Computed values

orthorhombic In₂AlPAs₂ (space group Imm2, orthorhombic) by r2SCAN meta-GGA => average volume per atom 25 Å³/atom
orthorhombic ordered GaP₀.₅Sb₀.₅ (space group Pmn2₁, orthorhombic) by DFT (PBE) => average volume per atom 25 Å³/atom